Calculated properties

| Compound | Symmetry | Case | Functional | Remark | Result |
|---|---|---|---|---|---|
| trigonal Ge<sub>2</sub>HgS<sub>2</sub>Te | P-3m1 | - | MACE-MPA-0 (machine-learned potential) | - | lowest ω<sub>opt</sub>(Γ) (< 0 if imaginary) -49.49 cm⁻¹ |
| tetragonal strontium calcium tin oxide SrCaSn<sub>2</sub>O<sub>6</sub> | P4/mmm | - | MACE-MPA-0 (machine-learned potential) | - | lowest ω<sub>opt</sub>(Γ) (< 0 if imaginary) -198.1 cm⁻¹ |
| triclinic C<sub>6</sub>H<sub>16</sub>Al<sub>2</sub>Cl<sub>4</sub>N<sub>2</sub> | P-1 | under 1 GPa pressure | r2SCAN+D3(BJ) | - | lowest ω<sub>opt</sub>(Γ) (< 0 if imaginary) 55.12 cm⁻¹ |
| Y2TeS | P63/mmc | - | PET-MAD-S 1.6 (machine-learned potential) | - | lowest ω<sub>opt</sub>(Γ) (< 0 if imaginary) 74.13 cm⁻¹ |
| cubic MgZrRhIn intermetallic | F-43m | - | optB86b-vdW | - | lowest ω<sub>opt</sub>(Γ) (< 0 if imaginary) 141.7 cm⁻¹ |
| orthorhombic aluminum bismuth telluride AlBiTe | Pnma | - | PET-OMat-S (machine-learned potential) | doubtful: it relaxed to a cell whose proportions differ from the given one's by over 8% | lowest ω<sub>opt</sub>(Γ) (< 0 if imaginary) 23.85 cm⁻¹ |
| rhombohedral Ta<sub>4</sub>Mo intermetallic | R-3m | - | EAM (force field) | - | lowest ω<sub>opt</sub>(Γ) (< 0 if imaginary) 112.2 cm⁻¹ |
| BaSrSe2O8 | P-3m1 | - | DFT-LDA | - | lowest ω<sub>opt</sub>(Γ) (< 0 if imaginary) -87.76 cm⁻¹ |
| 4H-germanium carbide | - | - | DFT (PBEsol) | - | lowest ω<sub>opt</sub>(Γ) (< 0 if imaginary) 117.1 cm⁻¹; average high-frequency dielectric constant 8.014; direction-averaged n(0) 2.831; birefringence n<sub>∥</sub> − n<sub>⊥</sub> relative to the optic axis 0.041 |
| tetragonal NbMn<sub>2</sub>Fe intermetallic | P4/mmm | - | r2SCAN meta-GGA | doubtful: it relaxed to a cell whose proportions differ from the given one's by over 8% | lowest ω<sub>opt</sub>(Γ) (< 0 if imaginary) 150.1 cm⁻¹ |
| rhombohedral hafnium aluminum carbide Hf<sub>2</sub>Al<sub>2</sub>C | R-3m | - | DFT (PBEsol) | - | lowest ω<sub>opt</sub>(Γ) (< 0 if imaginary) 90.92 cm⁻¹ |
| Hf2Pt3Mn3 | Pmmm | - | MACE-MPA-0 (machine-learned potential) | - | lowest ω<sub>opt</sub>(Γ) (< 0 if imaginary) 84.63 cm⁻¹ |
| monoclinic Sn<sub>2</sub>HgC<sub>3</sub>N<sub>6</sub> | C2/m | - | DFT (PBEsol) | - | lowest ω<sub>opt</sub>(Γ) (< 0 if imaginary) -87.95 cm⁻¹ |
| monoclinic C<sub>20</sub>H<sub>14</sub>N<sub>2</sub>S<sub>6</sub> | P2<sub>1</sub>/c | under 3 GPa pressure | rVV10 | doubtful: the cell isn't fully relaxed | lowest ω<sub>opt</sub>(Γ) (< 0 if imaginary) 42.28 cm⁻¹ |
| orthorhombic magnesium molybdenum oxide Mg<sub>2</sub>MoO<sub>5</sub> | Cmcm | - | PET-OMat-S (machine-learned potential) | - | lowest ω<sub>opt</sub>(Γ) (< 0 if imaginary) -119.7 cm⁻¹ |
| TiSi3VC5 | P3m1 | - | MACE-MPA-0 (machine-learned potential) | - | lowest ω<sub>opt</sub>(Γ) (< 0 if imaginary) 82.52 cm⁻¹ |